We ran a collision-limit estimate on PBE0-D3(BJ) on the gas-phase reaction GeCl3(OH) → GeCl3 + OH (remark: not checked against measurements) and found that its common logarithm of an upper bound on the high-pressure-limit rate constant in s⁻¹ at 200 °C is -25.2, its common logarithm of an upper bound on the high-pressure-limit rate constant in s⁻¹ at 300 °C is -17.8 and its common logarithm of an upper bound on the high-pressure-limit rate constant in s⁻¹ at 400 °C is -12.5. When the gas-phase reaction SnCl(OH)3 → Sn(OH)3 + Cl is calculated with a collision-limit estimate on ωB97M(2)//PBE0-D3(BJ) (remark: not checked against measurements), the common logarithm of an upper bound on the high-pressure-limit rate constant in s⁻¹ at 200 °C is -24.0, the common logarithm of an upper bound on the high-pressure-limit rate constant in s⁻¹ at 300 °C is -17.0 and the common logarithm of an upper bound on the high-pressure-limit rate constant in s⁻¹ at 400 °C is -12.0. When the gas-phase reaction Ta(NtBu)(NH2)3 → Ta(NtBu)(NH2)2 + NH2 is calculated with a collision-limit estimate on r2SCAN-D4//PBE0-D3(BJ) (remark: not checked against measurements), the common logarithm of an upper bound on the high-pressure-limit rate constant in s⁻¹ at 200 °C is -26.4, the common logarithm of an upper bound on the high-pressure-limit rate constant in s⁻¹ at 300 °C is -18.5 and the common logarithm of an upper bound on the high-pressure-limit rate constant in s⁻¹ at 400 °C is -13.0. We ran a collision-limit estimate on r2SCAN-D4//PBE0-D3(BJ) on the gas-phase reaction Ba(OEt)2 → Ba(OEt) + OEt (remark: not checked against measurements) and found that its common logarithm of an upper bound on the high-pressure-limit rate constant in s⁻¹ at 200 °C is -22.2, its common logarithm of an upper bound on the high-pressure-limit rate constant in s⁻¹ at 300 °C is -15.0 and its common logarithm of an upper bound on the high-pressure-limit rate constant in s⁻¹ at 400 °C is -10.0. We ran a collision-limit estimate on PBE0-D3(BJ) on the gas-phase reaction SbH2(nPr) → SbH2 + nPr (remark: not checked against measurements) and found that its common logarithm of an upper bound on the high-pressure-limit rate constant in s⁻¹ at 200 °C is -5.4, its common logarithm of an upper bound on the high-pressure-limit rate constant in s⁻¹ at 300 °C is -1.1 and its common logarithm of an upper bound on the high-pressure-limit rate constant in s⁻¹ at 400 °C is 1.8. When the gas-phase reaction GaH2(CF3) → GaH(CF3) + H is calculated with a collision-limit estimate on PBE0-D3(BJ) (remark: not checked against measurements), the common logarithm of an upper bound on the high-pressure-limit rate constant in s⁻¹ at 200 °C is -19.0, the common logarithm of an upper bound on the high-pressure-limit rate constant in s⁻¹ at 300 °C is -12.8 and the common logarithm of an upper bound on the high-pressure-limit rate constant in s⁻¹ at 400 °C is -8.4. When the gas-phase reaction Ba(dmamp)2 → Ba(dmamp) + dmamp (dmamp: 1-dimethylamino-2-methyl-2-propoxo) is calculated with a collision-limit estimate on ωB97M(2)//PBE0-D3(BJ) (remark: not checked against measurements), the common logarithm of an upper bound on the high-pressure-limit rate constant in s⁻¹ at 200 °C is -25.8, the common logarithm of an upper bound on the high-pressure-limit rate constant in s⁻¹ at 300 °C is -17.5 and the common logarithm of an upper bound on the high-pressure-limit rate constant in s⁻¹ at 400 °C is -11.7. When the gas-phase reaction GaMe2(NC4H8) → GaMe2 + NC4H8 (NC4H8: pyrrolidino) is calculated with a collision-limit estimate on r2SCAN-D4//PBE0-D3(BJ) (remark: not checked against measurements), the common logarithm of an upper bound on the high-pressure-limit rate constant in s⁻¹ at 200 °C is -14.1, the common logarithm of an upper bound on the high-pressure-limit rate constant in s⁻¹ at 300 °C is -8.3 and the common logarithm of an upper bound on the high-pressure-limit rate constant in s⁻¹ at 400 °C is -4.1. When the gas-phase reaction CdCl2 → CdCl + Cl is calculated with a collision-limit estimate on CCSD(T)//PBE0-D3(BJ) (remark: not checked against measurements), the common logarithm of an upper bound on the high-pressure-limit rate constant in s⁻¹ at 200 °C is -24.2, the common logarithm of an upper bound on the high-pressure-limit rate constant in s⁻¹ at 300 °C is -17.0 and the common logarithm of an upper bound on the high-pressure-limit rate constant in s⁻¹ at 400 °C is -11.9. When the gas-phase reaction Ni(CO)3(OH2) → Ni(CO)3 + H2O is calculated with a collision-limit estimate on PBE0-D3(BJ) (remark: not checked against measurements; at the collision or kT/h limit), the common logarithm of an upper bound on the high-pressure-limit rate constant in s⁻¹ at 200 °C is 13.0, the common logarithm of an upper bound on the high-pressure-limit rate constant in s⁻¹ at 300 °C is 13.1 and the common logarithm of an upper bound on the high-pressure-limit rate constant in s⁻¹ at 400 °C is 13.1. When the gas-phase reaction Zn(iPr)Cl → ZnCl + iPr is calculated with a collision-limit estimate on ωB97M(2)//PBE0-D3(BJ) (remark: not checked against measurements), the common logarithm of an upper bound on the high-pressure-limit rate constant in s⁻¹ at 200 °C is -11.6, the common logarithm of an upper bound on the high-pressure-limit rate constant in s⁻¹ at 300 °C is -6.3 and the common logarithm of an upper bound on the high-pressure-limit rate constant in s⁻¹ at 400 °C is -2.6. When the gas-phase reaction TiCl3(OH) → TiCl3 + OH is calculated with a collision-limit estimate on ωB97M(2)//PBE0-D3(BJ) (remark: not checked against measurements), the common logarithm of an upper bound on the high-pressure-limit rate constant in s⁻¹ at 200 °C is -30.4, the common logarithm of an upper bound on the high-pressure-limit rate constant in s⁻¹ at 300 °C is -22.2 and the common logarithm of an upper bound on the high-pressure-limit rate constant in s⁻¹ at 400 °C is -16.4. We ran a collision-limit estimate on ωB97M(2)//PBE0-D3(BJ) on the gas-phase reaction LaCp2(iPr) → LaCp2 + iPr (remark: not checked against measurements) and found that its common logarithm of an upper bound on the high-pressure-limit rate constant in s⁻¹ at 200 °C is -6.7, its common logarithm of an upper bound on the high-pressure-limit rate constant in s⁻¹ at 300 °C is -2.1 and its common logarithm of an upper bound on the high-pressure-limit rate constant in s⁻¹ at 400 °C is 1.1. When the gas-phase reaction Ru(nacnac)2 → Ru(nacnac) + nacnac (nacnac: N,N'-dimethyl-2,4-pentanediiminato) is calculated with a collision-limit estimate on PBE0-D3(BJ) (remark: not checked against measurements; a ground state's spin is unsure), the common logarithm of an upper bound on the high-pressure-limit rate constant in s⁻¹ at 200 °C is -23.5, the common logarithm of an upper bound on the high-pressure-limit rate constant in s⁻¹ at 300 °C is -15.5 and the common logarithm of an upper bound on the high-pressure-limit rate constant in s⁻¹ at 400 °C is -9.9. We ran a collision-limit estimate on PBE0-D3(BJ) on the gas-phase reaction GeH3(CF3) → GeH2(CF3) + H (remark: not checked against measurements) and found that its common logarithm of an upper bound on the high-pressure-limit rate constant in s⁻¹ at 200 °C is -20.7, its common logarithm of an upper bound on the high-pressure-limit rate constant in s⁻¹ at 300 °C is -14.1 and its common logarithm of an upper bound on the high-pressure-limit rate constant in s⁻¹ at 400 °C is -9.4. We ran a collision-limit estimate on ωB97M-V//PBE0-D3(BJ) on the gas-phase reaction InH2Cl → InHCl + H (remark: not checked against measurements) and found that its common logarithm of an upper bound on the high-pressure-limit rate constant in s⁻¹ at 200 °C is -15.5, its common logarithm of an upper bound on the high-pressure-limit rate constant in s⁻¹ at 300 °C is -9.9 and its common logarithm of an upper bound on the high-pressure-limit rate constant in s⁻¹ at 400 °C is -5.9. When the gas-phase reaction MoCl5(hmds) → MoCl5 + hmds (hmds: bis(trimethylsilyl)amido) is calculated with a collision-limit estimate on CCSD(T)//PBE0-D3(BJ) (remark: not checked against measurements), the common logarithm of an upper bound on the high-pressure-limit rate constant in s⁻¹ at 200 °C is 2.9, the common logarithm of an upper bound on the high-pressure-limit rate constant in s⁻¹ at 300 °C is 6.2 and the common logarithm of an upper bound on the high-pressure-limit rate constant in s⁻¹ at 400 °C is 8.4. We ran a collision-limit estimate on ωB97M(2)//PBE0-D3(BJ) on the gas-phase reaction HfCl2 → HfCl + Cl (remark: not checked against measurements; spin-orbit coupling is treated only roughly) and found that its common logarithm of an upper bound on the high-pressure-limit rate constant in s⁻¹ at 200 °C is -41.5, its common logarithm of an upper bound on the high-pressure-limit rate constant in s⁻¹ at 300 °C is -31.4 and its common logarithm of an upper bound on the high-pressure-limit rate constant in s⁻¹ at 400 °C is -24.3. When the gas-phase reaction GaCl2(dmp) → GaCl2 + dmp (dmp: 3-dimethylaminopropyl) is calculated with a collision-limit estimate on ωB97M(2)//PBE0-D3(BJ) (remark: not checked against measurements), the common logarithm of an upper bound on the high-pressure-limit rate constant in s⁻¹ at 200 °C is -25.1, the common logarithm of an upper bound on the high-pressure-limit rate constant in s⁻¹ at 300 °C is -17.1 and the common logarithm of an upper bound on the high-pressure-limit rate constant in s⁻¹ at 400 °C is -11.4. When the gas-phase reaction LaCl2(OSiMe3) → LaCl2 + OSiMe3 is calculated with a collision-limit estimate on CCSD(T)//PBE0-D3(BJ) (remark: not checked against measurements), the common logarithm of an upper bound on the high-pressure-limit rate constant in s⁻¹ at 200 °C is -43.4, the common logarithm of an upper bound on the high-pressure-limit rate constant in s⁻¹ at 300 °C is -32.5 and the common logarithm of an upper bound on the high-pressure-limit rate constant in s⁻¹ at 400 °C is -24.8. When the gas-phase reaction Hf(NMe2)2(OiPr)2 → Hf(NMe2)2(OiPr) + OiPr is calculated with a collision-limit estimate on r2SCAN-D4//PBE0-D3(BJ) (remark: not checked against measurements), the common logarithm of an upper bound on the high-pressure-limit rate constant in s⁻¹ at 200 °C is -33.7, the common logarithm of an upper bound on the high-pressure-limit rate constant in s⁻¹ at 300 °C is -24.4 and the common logarithm of an upper bound on the high-pressure-limit rate constant in s⁻¹ at 400 °C is -17.8. When the gas-phase reaction GeMe3(OiPr) → GeMe2(OiPr) + Me is calculated with a collision-limit estimate on CCSD(T)//PBE0-D3(BJ) (remark: not checked against measurements), the common logarithm of an upper bound on the high-pressure-limit rate constant in s⁻¹ at 200 °C is -18.6, the common logarithm of an upper bound on the high-pressure-limit rate constant in s⁻¹ at 300 °C is -12.1 and the common logarithm of an upper bound on the high-pressure-limit rate constant in s⁻¹ at 400 °C is -7.6. When the gas-phase reaction Zr(OH)2 → Zr(OH) + OH is calculated with a collision-limit estimate on ωB97M(2)//PBE0-D3(BJ) (remark: not checked against measurements; a ground state's spin is unsure), the common logarithm of an upper bound on the high-pressure-limit rate constant in s⁻¹ at 200 °C is -41.5, the common logarithm of an upper bound on the high-pressure-limit rate constant in s⁻¹ at 300 °C is -31.3 and the common logarithm of an upper bound on the high-pressure-limit rate constant in s⁻¹ at 400 °C is -24.1. We ran a collision-limit estimate on ωB97M-V//PBE0-D3(BJ) on the gas-phase reaction Ti(NH2)2(NMe2)2 → Ti(NH2)2(NMe2) + NMe2 (remark: not checked against measurements; unsure, as CCSD(T) disagrees) and found that its common logarithm of an upper bound on the high-pressure-limit rate constant in s⁻¹ at 200 °C is -13.4, its common logarithm of an upper bound on the high-pressure-limit rate constant in s⁻¹ at 300 °C is -7.7 and its common logarithm of an upper bound on the high-pressure-limit rate constant in s⁻¹ at 400 °C is -3.6.